Calculated properties

Task: estimate the PBE+D3(BJ) result for InAlSb2 (P-6m2) (remark: doubtful: it includes the strain energy of another functional's geometry).
Answer: formation energy 0.22 eV atom⁻¹

Task: estimate the PBEsol result for a free-standing 2D crystal of CaZnCl4.
Answer: formation energy -1.77 eV atom⁻¹

Q: What does LDA give for hexagonal W6HgSiSe6 (P-6) (remark: doubtful: it includes the strain energy of another functional's geometry)?
A: The formation energy is -0.03 eV atom⁻¹.

Q: What does PBE give for tetragonal VPd3 (I4/mmm)?
A: The formation energy is -0.24 eV atom⁻¹.

Task: estimate the PET-MAD-S 1.6 (machine-learned potential) result for KTe2Se6 (R-3m).
Answer: formation energy -0.06 eV atom⁻¹

Q: What does PBEsol give for monoclinic Mg4SSe3 (Cm) (Cm-type order, 46% pairs of dissimilar atoms)?
A: The formation energy is -1.27 eV atom⁻¹.

Q: What does PBEsol give for Pb2SnTiO6 (Pmm2)?
A: The formation energy is -1.94 eV atom⁻¹.

Q: What does r2SCAN give for tetragonal BaSrHf2O6 (P4/mmm)?
A: The formation energy is -3.74 eV atom⁻¹.

Task: estimate the PET-MAD-S 1.6 (machine-learned potential) result for orthorhombic NbTaMo2Si4 (Pmmm).
Answer: formation energy -0.10 eV atom⁻¹

As measured, Mg3Bi2 (P-3m1) has a formation enthalpy of -132 kJ/mol (298 K, Knudsen effusion mass spectrometry).
Q: What does PBEsol give for α-Mg3Bi2 (P-3m1)?
A: The formation energy is -0.24 eV atom⁻¹.

Q: What does SevenNet-0 (machine-learned potential) give for orthorhombic MnFe2Co2Ni7 (Amm2)?
A: The formation energy is -0.02 eV atom⁻¹.

Q: What does PBEsol give for monoclinic PdNiGeSi (P2_1/m)?
A: The formation energy is -0.51 eV atom⁻¹.